melt-quenched amorphous InGaZnO₄ (quench rate 270 K/ps), O atom (bonded to 3 In; 3.64 Å from the defect) at interstitial H (charge -1; as a hydroxyl; nearest metals Ga at 2.6 Å, Zn at 2.6 Å, Ga at 2.7 Å, Zn at 2.7 Å and In at 3.0 Å); r2SCAN (remark: such values missed their lab check; a learned potential made the glass; it may ionize in a larger cell; metals trap two of the electrons, and in HSE06 such forms are almost never as stable as charge +1; includes a lasting rearrangement of the glass); ¹⁷O quadrupole coupling C_Q (eQV_zz/h) 5.53 MHz; asymmetry parameter η of the electric field gradient tensor 0.32